DFT results

DFT-HSE06 predicts that ordered Rb<sub>1.5</sub>KLi<sub>0.5</sub>P (No. 166) has a compression modulus of 16 GPa.
PET-OMat-S (machine-learned potential) gives FeCo4Sn5 (P4/mmm) a compression modulus of 116 GPa.
SevenNet-0 (machine-learned potential) predicts that Sr<sub>4</sub>PbSeI<sub>2</sub> (No. 10) (remark: doubtful: it relaxed to a cell whose proportions differ from the given one's by over 8%) has a compression modulus of 19 GPa.
DFT-r2SCAN predicts that CoNi<sub>2</sub>Ga (No. 123) has a compression modulus of 192 GPa.
DFT-PBEsol predicts that Sr<sub>4</sub>Mg<sub>5</sub>La (No. 123) has a compression modulus of 24 GPa.
DFT-PBEsol predicts that RuAl5 (P4/mmm) has a compression modulus of 101 GPa.
DFT-PBEsol gives Sc<sub>2</sub>O<sub>2</sub>Se (No. 164) a compression modulus of 137 GPa.
B3LYP gives delafossite copper scandium oxide (No. 166) a compression modulus of 140 GPa.
HSE12s gives YLuIn2Al4 (P4/mmm) a compression modulus of 71 GPa.
HISS predicts that Ca<sub>2</sub>YSe<sub>3</sub> (No. 164) (on the lattice of Ca2YS3) has a compression modulus of 102 GPa.
PET-OMat-S (machine-learned potential) gives CrAu5As (P4/mmm) (remark: not the ground state) a compression modulus of 105 GPa.
DFT-PBEsol gives Cs2MnF4 (I4/mmm) a compression modulus of 35 GPa.
DFT-HSE06 predicts that rock salt gallium mononitride (No. 225) has a compression modulus of 251 GPa. Experimentally, it has a bulk modulus of 208 GPa (NaCl type, high-pressure phase, equation-of-state fit, high-pressure X-ray diffraction).
optB88-vdW gives Cu<sub>2</sub>NiSn (No. 123) a compression modulus of 132 GPa.
DFT-HSE06 gives HfZr<sub>2</sub>C<sub>2</sub> (No. 71) a compression modulus of 176 GPa.
DFT-r2SCAN predicts that Y2CoPt (P4/mmm) (on the lattice of Y2CoNi) has a compression modulus of 120 GPa.
MACE-MPA-0 (machine-learned potential) predicts that CoAuCuIn<sub>3</sub> (No. 164) has a compression modulus of 74 GPa.
MACE-MPA-0+D3(BJ) (machine-learned potential) gives MgHgTe2 (C2/c) a compression modulus of 14 GPa.
MACE-MPA-0 (machine-learned potential) gives Ba<sub>4</sub>Au<sub>2</sub>BiP (No. 47) a compression modulus of 26 GPa.
SevenNet-0 (machine-learned potential) predicts that ZrNiZnSi<sub>2</sub> (No. 119) has a compression modulus of 165 GPa.
DFT-r2SCAN predicts that cubic GdLa$_{6}$Se$_{8}$ (#225) has a compression modulus of 62 GPa.
DFT-HSE06 predicts that CdMg<sub>5</sub>Se<sub>6</sub> (No. 156) has a compression modulus of 50 GPa.
DFT-HSE06 predicts that β-cristobalite-type GeO2 (I-42d) has a compression modulus of 29 GPa. As measured, GeO2 (argutite, P42/mnm) has a bulk modulus of 258 GPa (isothermal).
PET-OMAD-S (machine-learned potential) gives Ta6ZnAu (P4/mmm) a compression modulus of 180 GPa.